Calculated properties

LiNbO6U (P21/c, No. 14) was studied in r2SCAN meta-GGA, where its C11 equals 122 GPa, its C12 equals 43.3 GPa, its C13 equals 39.7 GPa, its C22 equals 281 GPa, its C23 equals 120 GPa and its C33 equals 249 GPa. Within r2SCAN meta-GGA, BaNd2O10Ti3 (Cmcm, No. 63) is found to have a C44 of 74.6 GPa, a C55 of 97.7 GPa and a C66 of 48.9 GPa. Within r2SCAN+rVV10, Hg5Se4S (R3m) is found to have a C11 of 76.4 GPa, a C12 of 45.7 GPa, a C13 of 41.5 GPa, a C33 of 81.9 GPa, a C44 of 10.6 GPa and a C14 of -6.3 GPa. La2Mo2O9 (P1, No. 1) was studied in r2SCAN meta-GGA, where its C45 equals -1.8 GPa, its C46 equals -3.6 GPa and its C56 equals 5.0 GPa. Cu2NiO24P6V3 (P1, No. 1) was studied in r2SCAN+U, where its C44 equals 59.3 GPa, its C55 equals 51.1 GPa, its C66 equals 54.6 GPa, its C14 equals -4.8 GPa, its C15 equals -7.4 GPa and its C16 equals -12.5 GPa. Na4S8Sn3 (C2/c, No. 15) was studied in r2SCAN meta-GGA, where its C44 equals 12.4 GPa, its C55 equals 16.9 GPa, its C66 equals 20.6 GPa, its C15 equals 4.7 GPa, its C25 equals 0.6 GPa and its C35 equals 14.4 GPa. Ba4Bi3InO12 (Im-3m, No. 229) was studied in r2SCAN meta-GGA, where its C11 equals 246 GPa, its C12 equals 63.0 GPa and its C44 equals 63.5 GPa. Within r2SCAN meta-GGA, Bi2SnF8 (C2/m) (remark: elastically unstable) is found to have a C44 of 8.2 GPa, a C55 of 25.5 GPa, a C66 of -27.5 GPa, a C15 of 3.6 GPa, a C25 of 2.6 GPa and a C35 of -8.8 GPa. Within r2SCAN meta-GGA, HfZr12In3 (P4/mmm) is found to have a C11 of 134 GPa, a C12 of 81.8 GPa, a C13 of 77.1 GPa, a C33 of 141 GPa, a C44 of 69.4 GPa and a C66 of 72.7 GPa. Within r2SCAN+rVV10, C12H14Cl2N2OS (P-1, No. 2) is found to have a C45 of 1.7 GPa, a C46 of 4.1 GPa and a C56 of 1.4 GPa. Within r2SCAN meta-GGA, TiFeCoSn (F-43m) is found to have a C11 of 253 GPa, a C12 of 101 GPa and a C44 of 107 GPa. Within r2SCAN meta-GGA, Ge2Mo (Pnma, No. 62) is found to have a C44 of 126 GPa, a C55 of 132 GPa and a C66 of 135 GPa. Within r2SCAN meta-GGA, delta-H2Y is found to have a C11 of 139 GPa, a C12 of 58.4 GPa and a C44 of 74.9 GPa. Within r2SCAN+rVV10, C4H5AgN4S2 (P-1, No. 2) is found to have a C11 of 24.6 GPa, a C12 of 7.4 GPa, a C13 of 12.1 GPa, a C22 of 22.9 GPa, a C23 of 6.9 GPa and a C33 of 23.3 GPa. Within r2SCAN meta-GGA, KLaO12P4 (P21, No. 4) is found to have a C11 of 76.5 GPa, a C12 of 15.0 GPa, a C13 of 34.1 GPa, a C22 of 82.7 GPa, a C23 of 27.3 GPa and a C33 of 89.1 GPa. Within r2SCAN+rVV10, TaTe4W (Cm, No. 8) is found to have a C11 of 48.9 GPa, a C12 of 32.0 GPa, a C13 of 31.3 GPa, a C22 of 118 GPa, a C23 of 40.2 GPa and a C33 of 133 GPa. Within r2SCAN+rVV10, Br4CsTl (P212121, No. 19) is found to have a C11 of 17.5 GPa, a C12 of 9.9 GPa, a C13 of 6.9 GPa, a C22 of 20.1 GPa, a C23 of 6.1 GPa and a C33 of 22.5 GPa. Within r2SCAN meta-GGA, Ir6Sc5Zn (Immm, No. 71) is found to have a C11 of 299 GPa, a C12 of 136 GPa, a C13 of 116 GPa, a C22 of 277 GPa, a C23 of 137 GPa and a C33 of 299 GPa. Ag2OSr4 (I4/mmm, No. 139) was studied in r2SCAN meta-GGA, where its C11 equals 62.2 GPa, its C12 equals 26.5 GPa, its C13 equals 24.0 GPa, its C33 equals 46.5 GPa, its C44 equals 15.2 GPa and its C66 equals 25.9 GPa. Within r2SCAN+rVV10, Ba2GeSe2S2 (P21/m) is found to have a C44 of 18.8 GPa, a C55 of 23.0 GPa, a C66 of 4.6 GPa, a C15 of -17.5 GPa, a C25 of 1.4 GPa and a C35 of 2.0 GPa. Within r2SCAN meta-GGA, NScZr4 (C2/c, No. 15) is found to have a C11 of 169 GPa, a C12 of 74.3 GPa, a C13 of 48.7 GPa, a C22 of 171 GPa, a C23 of 93.7 GPa and a C33 of 166 GPa. Within r2SCAN meta-GGA, Mg2NiZn3 (R-3m, No. 166) is found to have a C11 of 171 GPa, a C12 of 55.7 GPa, a C13 of 47.5 GPa, a C33 of 195 GPa, a C44 of 64.3 GPa and a C14 of 10.3 GPa. CuF6Se (P-1, No. 2) was studied in r2SCAN meta-GGA, where its C44 equals 30.6 GPa, its C55 equals 33.4 GPa, its C66 equals 23.6 GPa, its C14 equals 14.7 GPa, its C15 equals 0.4 GPa and its C16 equals 3.8 GPa. CaIrSn (Pnma, No. 62) was studied in r2SCAN meta-GGA, where its C44 equals 48.9 GPa, its C55 equals 30.9 GPa and its C66 equals 26.9 GPa.